DFT results

amorphous Si3N4 with 4.3×10¹⁴ cm⁻² NH2 and 4.3×10¹⁴ cm⁻² NH, reaction [C5HF6O2]* + HfCl4 → Cl* + [C5HF6O2]HfCl3 at a full inhibitor layer of hexafluoroacetylacetone (enol) (bound by Hhfac + NH2* → C5HO2F6* + NH3; 1.7 per nm²), less one molecule per cell,, 1.16 nm² cell by rev-vdW-DF2//r2SCAN+rVV10 (remark: not checked against measurements; from a constrained structure, not a true saddle; its edge-sharing tetrahedra may be unusually reactive; one patch of a glass that a learned potential made; other bonds change too; the slab has a lower form) → ETS − E(separated reactants) 0.36 eV, ΔE‡ (from the adsorbed state) 1.91 eV
amorphous In-Ga-Zn oxide (In:Ga:Zn = 4:1:1), O atom (bonded to 3 In and 1 Zn; 2.49 Å from the defect) at an O vacancy holding one H (charge -1; as H on metal; the missing O was bonded to 1 In and 2 Ga; nearest metals Zn at 1.7 Å, In at 1.8 Å, In at 2.3 Å, In at 2.4 Å and Ga at 3.5 Å) by r²SCAN (remark: such values missed their lab check; a learned potential made the glass; metals trap two of the electrons, and in HSE06 such forms are almost never as stable as charge +1) → ¹⁷O NMR quadrupolar coupling parameter C_Q 1.79 MHz, quadrupole asymmetry parameter η 0.40
Si(100)-(2×1) passivated with one F per dimer atom (two per dimer), etch step (*Ge)(*Si)(*SiF)SiF + HF(g) → (*Ge)(*Si)SiF2 + *SiHF (HF breaking the Si-Si dimer bond; Ge in place of one of the site's Si neighbours), 1.18 nm² cell by ωB97M-V//r2SCAN+rVV10 (remark: not checked against measurements) → E_ads before reaction (negative = bound) -0.41 eV, E(product) − E(separated reactants) -1.74 eV
aqueous Y-O scission with H2O2 as the etching species (no O-O cleavage, YF2(H2O)-OY(OH)2(H2O) cluster for Y2O3), 3 further explicit waters, etchant at 1 mol/L, an alternative to the lowest path found, a path on which the metal first binds the new group by r2SCAN-D4/SMD//B3LYP-D4 (remark: this method missed its lab check; the metal has fewer neighbors than in many solids, so may react far more easily than its film; the metal may hold too few waters; ωB97M-V's barriers on metals are below measured ones; forms with a further bridge, which can be much lower, were left out) → activation free energy at 25 °C (largest rise from the reactants or any earlier minimum) 34.1 kJ mol⁻¹
(Sr, Zr)-codoped w-GaN with Sr on 25% and Zr on 25% of cation sites, stress-free, one quasi-random Ga24Sr12Zr12N48 cell, single domain by LDA (remark: not checked against measurements) → e33 1.84 C/m², e31 -0.36 C/m², e15 -0.39 C/m², effective piezoelectric stress coefficient e31,f of a clamped film -1.43 C/m²
orthorhombic antipolar ZrO2 (space group No. 61, Pbca) containing strontium on 3.12% of its cation sites and charge-balancing oxygen vacancies on 1.56% of its O sites, clamped to the polar phase's (111) plane at +2% biaxial strain, in its own lowest orientation, one quasi-random Zr31SrO63 cell by r2SCAN+rVV10 (remark: not checked against measurements) → energy referenced to the polar Pca21 film -2.0 meV per formula unit
phenol adsorbed on Ru(0001), with a quarter layer of O in hcp hollows (2×2), coverage 0.99 per nm², intact by vdW-DF2 (remark: not checked against measurements) → adsorption energy (negative if bound) -0.69 eV
non-crystalline RuO2 skin on Ru(0001) carrying 3.8 OH groups per nm² (native oxide of ruthenium, modelled), bis(ethylcyclopentadienyl)ruthenium adsorbed on a full inhibitor layer of (dimethylamino)trimethylsilane (bound by SiMe3(NMe2) + H* → SiC3H9* + C2H7N; 2.5 per nm²), 1.57 nm² cell by transition-state theory on optB88-vdW//r2SCAN+rVV10 (remark: not checked against measurements; its electronic state is in doubt; one patch of a glass that a learned potential made; with estimated vibrations) → Arrhenius E_des for intact molecular desorption at 250 °C 0.83 eV, log10 of the first-order rate constant for molecular desorption in s⁻¹ at 150 °C 8.4, log10 of the first-order rate constant for molecular desorption in s⁻¹ at 250 °C 10.3, log10 of the first-order rate constant for molecular desorption in s⁻¹ at 350 °C 11.5
Ni self-interstitial atom diffusing along the Σ5 (210) symmetric [001] tilt grain boundary in NiAl with the CsCl structure by GGA-PBEsol (remark: not checked against measurements) → Em along [001] 0.48 eV, Em along [1-20] 1.19 eV, minimum migration barrier over directions, relative to the bulk value 0.28 eV, migration barrier in the easiest direction minus the bulk's, plus the segregation energy -2.62 eV
Mo (molybdenum) in Im-3m, freestanding [111]-oriented nanowire, 0.94 nm in diameter,, 12 atoms per repeat by RPBE on rescaled r2SCAN geometries (remark: functionals differ widely on its moments) → DOS at EF 1.28 states/(eV atom)
one carbon atom incorporated on the niobium sublattice of NbSi2 at 3.3 Å below the silicon-terminated (10-12) face, C relaxes off the site by rev-vdW-DF2 (remark: a host atom moved far off its site) → height of the carbon atom over the uppermost atoms of the pristine surface -3.29 angstrom, shift of C from its lattice site 1.26 angstrom, distance between C and the closest Si atom 1.90 angstrom, Bader charge on C -2.19 e, Δr_max (host atoms) 1.34 angstrom
a free-standing (111) film of 5 cation layers cut from cubic P-43m HfO2, with 2 × (O replaced by 2 F) on each face per 44 Å² cell by r2SCAN+rVV10 (remark: not checked against measurements; the film left that phase as it relaxed, and what it became depends on the search; the k-mesh can miss a band edge) → energy from the valence band maximum to the vacuum level (average of both surfaces) 9.41 eV, E_vac − E_CBM averaged over both faces 3.96 eV, calculated band-gap energy (counting any surface states) 5.44 eV
gaseous OsF5⁺, triplet, cation of: osmium pentafluoride by B2GP-PLYP-D3(BJ)//ωB97X-D3(BJ) (remark: the singlet is spin-contaminated, so the true gap is probably about twice this) → singlet–triplet electronic energy gap (ES − ET) 0.31 eV
elementary step CHCCHCHC* → CCHCHC* + CH* on θ-CuAl2(001) with Al termination by RPBE//rev-vdW-DF2 (remark: the surface itself rearranges) → Ea from the adsorbed reactant 1.75 eV
L12 ZrIr3 in Pm-3m by PBEsol + Boltzmann transport (remark: the same calculation in r2SCAN missed its lab check) → phonon contribution to the electrical resistivity at 295 K 9.74 μΩ·cm, phonon contribution to the electrical resistivity at 373 K 12.3 μΩ·cm, phonon contribution to the electrical resistivity at 673 K 22.0 μΩ·cm
theta-alumina, nitrogen atom occupying an oxygen lattice site, charge 0, spin 1/2, on the O site with 3 Al at a mean 1.79 Å, about Cs symmetry, nucleus: O with 3 Al at 1.76 to 1.88 Å, 2.61 Å from the atom with the most spin by PBEsol on HSE06 geometries → ¹⁷O hyperfine coupling (Axx + Ayy + Azz)/3 -18.8 MHz, anisotropic ¹⁷O hyperfine coupling constant b (A∥ = a + 2b) -12.9 MHz, ¹⁷O quadrupolar coupling constant CQ 2.49 MHz, N↑ − N↓ in the atom's Voronoi cell 0.079 electrons
MoO3(C3H2O4)(H2O)²⁻ ion in water solution, distorted octahedral, singlet, ligand bound by 2 carboxyl O; ligand, in any protonation state: malonate by ωB97M-V/SMD//B3LYP-D4 with no outer waters → intrinsic atomic orbital (IAO) charge of the Mo atom 1.79 e, intrinsic atomic orbital charge on the malonate ligand -1.54 e, mean IAO partial charge per oxo oxygen -0.78 e, IAO charge on the water ligand 0.10 e, highest IAO charge on any H atom 0.423 e
a-InGaZnO4 model prepared by cooling at 3 K/ps, O atom (neighbours Ga at 1.83 Å (which has 4 O), In at 2.05 Å (5 O), In at 2.23 Å (6 O)), defect-free, quenched sample 5 by LAK ΔSCF on r2SCAN geometries (remark: not checked against measurements; a learned potential made the glass) → oxygen 1s core-level binding energy minus its mean value in the film without defects -0.33 eV
an isolated pair of neutral Ne and Br atoms, lowest electronic state found, positive if the Br end is positive by scalar-relativistic r2SCAN → electric dipole moment at an internuclear distance of 1 Å -0.92 D, electric dipole moment at an internuclear distance of 1.1 Å -1.28 D, electric dipole moment at an internuclear distance of 1.2 Å -1.84 D, electric dipole moment at an internuclear distance of 1.3 Å -2.51 D, electric dipole moment at an internuclear distance of 1.4 Å -2.97 D, electric dipole moment at an internuclear distance of 1.5 Å -2.91 D
amorphous In-Ga-Zn oxide (In:Ga:Zn = 5:1:6), O atom (bonded to 4 In; 3.37 Å from the defect) at an O vacancy holding one H (charge -1; as H on metal; the missing O was bonded to 1 In, 1 Ga and 1 Zn; nearest metals In at 1.7 Å, In at 2.0 Å, In at 2.3 Å, Zn at 2.3 Å and Zn at 3.7 Å) by r²SCAN (remark: such values missed their lab check; a learned potential made the glass; the structure isn't a minimum in HSE06; metals trap two of the electrons, and in HSE06 such forms are almost never as stable as charge +1) → ¹⁷O NMR quadrupolar coupling parameter C_Q 2.09 MHz, quadrupole asymmetry parameter η 0.81
the reaction ZnCl2* → ZnCl* + Cl* on Co(0001) by RPBE//rev-vdW-DF2 (remark: this method puts whole depositions too far uphill) → reaction energy for separately adsorbed reactants and products -0.80 eV
gas-phase dissociation Hf(EtCp)(NMe2)2 → Hf(NMe2)2 + EtCp by ωB97M-V//ωB97X-D3(BJ) (remark: not checked against measurements) → bond dissociation energy (BDE) at 0 K 4.18 eV
gaseous VOBr2, name: dibromooxovanadium by ωB97M-V//ωB97X-D3(BJ) (remark: not checked against measurements; unsure, as CCSD(T) disagrees; the double hybrid and the other functionals disagree) → vertical IE 10.22 eV
gaseous Ge(NMe2)4, name: tetrakis(dimethylamino)germane by binary-encounter-Bethe (BEB) theory on Hartree-Fock orbitals with an ωB97M-V threshold (remark: not checked against measurements) → total electron-impact ionization cross section at 8 eV 0.128 Å², total electron-impact ionization cross section at 10 eV 0.973 Å², total electron-impact ionization cross section at 12 eV 2.12 Å², total electron-impact ionization cross section at 15 eV 4.63 Å², total electron-impact ionization cross section at 20 eV 11.6 Å², total electron-impact ionization cross section at 30 eV 22.5 Å²
Rh(100) slab with a single Si-for-Rh substitution at 3.7 Å depth by rev-vdW-DF2 (remark: this method missed its lab check on pure metals) → Si_Rh defect formation energy with chemical potentials from solid Si and solid Rh -1.09 eV
gas-phase dissociative electron attachment e⁻ + GaH2Me → GaHMe + H⁻ by PBE0-D3(BJ)//ωB97X-D3(BJ) (remark: not checked against measurements) → thermochemical threshold Eth(0 K) 2.70 eV
bixbyite In2O3 in Ia-3, C on O's site next to F on O's site, in its lowest form at each charge by HSE (remark: not checked against measurements) → algebraically smallest eigenvalue of Pij, the elastic dipole tensor, in the +1 charge state with EF at the valence-band edge (positive if the crystal expands) -0.1 eV, intermediate principal double-force moment of the defect (elastic dipole, positive = expansive), charge +1, Fermi level at the top of the valence band 5.9 eV, maximum eigenvalue of the elastic dipole tensor Pij for q = +1 and EF = E_VBM (positive = expansive) 18.4 eV
α-cristobalite SiO2(101) with 2.4 OSiMe3 and 2.4 OH per nm², recoil ejection of CH3 from the surface, kick along the outward normal to the group CH3 as a whole, which has 1 C-Si bond to the surface and whose C lies 1.00 Å below the highest atom, 1.63 nm² cell at 0 K, one trajectory after a recoil of 5.055 eV by r2SCAN molecular dynamics → perpendicular kinetic energy E⊥ of CH3 at 108.26 fs 0.29 eV
the reaction Ta(NH)I2* + H* → Ta(NH)I* + HI* on N-terminated ε-TaN(10-11) by optB88-vdW//rev-vdW-DF2 (remark: this method puts whole depositions too far uphill) → reaction energy for separately adsorbed reactants and products 2.45 eV
erbium-doped HfO2 in the polar Pca2_1 phase, Er on 6.25% of cation sites with compensating V_O on 1.56% of O sites, (111) film at +2% biaxial strain, one quasi-random Hf30Er2O63 cell by HSE06 on r2SCAN+rVV10 geometries (remark: not checked against measurements; 4f levels left out) → calculated band-gap energy (counting any defect levels) 5.03 eV
amorphous mixed oxide of indium, gallium and zinc in the atomic proportions 4:2:3, O atom (bonded to 1 In and 3 Zn; 3.05 Å from the defect) at an O vacancy holding one H (charge -1; as H on metal; the missing O was bonded to 1 In, 1 Ga and 2 Zn; nearest metals Ga at 1.7 Å, Zn at 2.1 Å, In at 2.5 Å, Zn at 2.9 Å and Zn at 3.5 Å) by r²SCAN (remark: not checked against measurements; a learned potential made the glass; it may ionize in a larger cell; metals trap two of the electrons, and in HSE06 such forms are almost never as stable as charge +1; without the cell's charged background, about 0.2 eV higher per unit of positive charge; with the core hole its sign may differ) → initial-state ΔBE(O 1s) vs. the O mean in the defect-free film -0.15 eV, ΔEB(O 1s, initial state) with respect to the same site in the defect-free cell 0.25 eV
polar orthorhombic Hf0.5Zr0.5O2 with Sn substituting for 18.8% of the cations, stress-free, one quasi-random Hf13Zr13Sn6O64 cell by LDA (remark: not checked against measurements) → average ion-clamped dielectric constant ε∞ 5.29